TiTa3B4 in Pmm2, -1.2% strain applied along the [001] axis / PET-OMat-S (machine-learned potential) / volume 11.1 Å^3/atom